Crystal & Theory & Distance to the nearest Co atom (at its lowest site) [Å] & Height above the clean surface's outermost atom (at its lowest site) [Å] & Bader charge (at its lowest site) [e] & Magnitude of its Hirshfeld spin moment (at its lowest site) [μB] & Energy in the hcp hollow less that in the fcc hollow [eV] \\
\hline
single Pd atom adsorbed on Co(0001) & RPBE & 2.49 & 2.00 & -0.24 & 0.32 & -0.085 \\